Calculations on SrCaSi (space group #62) with r2SCAN+rVV10 with independent particles and r2SCAN+rVV10's gap yield an electronic permittivity by independent particles of 13.21 and a spread of the onset of absorption between polarisations of 0.76 eV. With DFT (r2SCAN), we obtain for Sc8O11 (space group P-1) a formation energy of -3.7 eV per atom. With r2SCAN+rVV10, we obtain for RbKPdTe2 (space group Imm2) (remark: without LO-TO splitting) a highest zone-center phonon of 197 cm⁻¹. With the Bethe-Salpeter equation (on r2SCAN's bands), we obtain for Mg$_{2}$ScTaO$_{6}$ (space group #146) (gap: G0W0) a binding energy of the lowest singlet exciton by the Bethe-Salpeter equation of 1.371 eV, a height of the first bright exciton above the lowest singlet of 55 meV, a total oscillator strength of the first bright exciton of 0.47 per nm³, a best-polarised oscillator strength of the first bright exciton of 0.7 per nm³ and a height of the lowest singlet exciton above the lowest triplet of 185.7 meV. With DFT (r2SCAN), we obtain for LaIrSbO (space group P4/nmm) a magnetic moment of 0.0 μB per atom. With DFT (r2SCAN), we obtain for BaCuAg (space group #187) a states at Fermi level of 0.388 per eV per atom. Calculations on NaMo$_{6}$S$_{8}$ (space group #2) with DFT (r2SCAN) yield a spin polarisation of the current, negative for the minority spin of 0.0 %, a lowest plasma frequency of any direction of 0.88 eV, a highest plasma frequency of any direction of 1.68 eV, a resistivity times mean free path of 55.7 10⁻¹⁶ Ω m², a resistivity times mean free path, along the best axis of 35.4 10⁻¹⁶ Ω m² and a resistivity times mean free path, along the worst axis of 98.4 10⁻¹⁶ Ω m². Calculations on Cs2PtC2 (space group P-3m1) with r2SCAN+rVV10 yield a density of 5.66 g/cm³, an energy above competing phases of -52 meV/atom and a cohesive energy of 4.78 eV/atom. Calculations on BeSnN$_{2}$ (space group #33) with DFT (r2SCAN) yield a hole mass in the heaviest direction of 2.05 mₑ, a holes' distance to the next band at their edge of 0.12 eV, an electrons' least distance to the next band, among the states near their edge of 1.86 eV and a holes' least distance to the next band, among the states near their edge of 0.04 eV. With DFT (r2SCAN), we obtain for LiScMg$_{2}$Sn$_{2}$ (space group #115) a formation energy of -0.4 eV per atom. With DFT (r2SCAN), we obtain for KCuTiS$_{3}$ (space group #63) a density of 3.40 g/cm³, an energy above competing phases of 17 meV/atom and a cohesive energy of 4.34 eV/atom. Calculations on Lu$_{2}$PS (space group #123) with DFT (r2SCAN) yield a phonon-limited resistivity at 300 K of 15 μΩ cm. Calculations on AlB2-type yttrium disilicide with r2SCAN+rVV10 yield a magnetic moment of 0.0 μB per atom. With DFT (r2SCAN), we obtain for HfCuGeAs (space group P4/nmm) a density of 9.89 g/cm³, an energy above competing phases of 19 meV/atom, a cohesive energy of 4.81 eV/atom and a states at Fermi level of 0.13 per eV per atom. Calculations on Zn$_{3}$Te$_{2}$I$_{2}$ (space group #31) with r2SCAN+D4 yield a magnetic moment of 0.0 μB per atom. Calculations on SrBrCl (space group #189) with DFT (r2SCAN) yield a volume of 28 Å³ per atom.